Calculations on Y4InZn in No. 123 with SevenNet-0 (machine-learned potential) yield a G_VRH of 11.00 GPa, a Hill Young's modulus EH of 30.93 GPa, an elastic stiffness constant C11 of 67.94 GPa, an elastic stiffness constant C12 of 52.14 GPa, an elastic stiffness constant C13 of 48.80 GPa and an elastic stiffness constant C33 of 61.70 GPa.
With DFT (PBEsol), we obtain for CaGeSe2 in No. 6 a G_VRH of 24.16 GPa, a Hill Young's modulus EH of 61.29 GPa, an isotropic Poisson ratio (VRH) of 0.269, a polycrystalline longitudinal elastic wave velocity vl of 4.050 km/s and a transverse sound velocity vt of the polycrystalline aggregate of 2.278 km/s.
Calculations on WNi3Cu2 in P4/mmm with PET-OMat-S (machine-learned potential) yield a G_VRH of 75.91 GPa, a Hill Young's modulus EH of 200.8 GPa, an elastic stiffness constant C11 of 290.8 GPa, an elastic stiffness constant C12 of 125.0 GPa, an elastic stiffness constant C13 of 164.2 GPa and an elastic stiffness constant C33 of 216.1 GPa.
With PET-MAD-S 1.6 (machine-learned potential), we obtain for TiAgGa in No. 129 a G_VRH of 39.77 GPa, a Hill Young's modulus EH of 105.4 GPa, an elastic stiffness constant C11 of 165.5 GPa, an elastic stiffness constant C12 of 46.58 GPa, an elastic stiffness constant C13 of 87.63 GPa and an elastic stiffness constant C33 of 128.7 GPa.